First-principles data

At the r2SCAN+rVV10 level, Cd₂Mg₂TeSe₃ [C2, no. 5] shows a formation energy of -1.00 eV/atom.
At the r2SCAN+rVV10 level, GaInTe [P2₁/m, no. 11] shows a formation energy of -0.19 eV/atom.
At the r²SCAN level, Rh₄HfCaSi₄ [P4/mmm, no. 123] shows a formation energy of -1.00 eV/atom.
According to r2SCAN+rVV10, V₅Te₄ [C2/m, no. 12] has a formation energy of -0.53 eV/atom.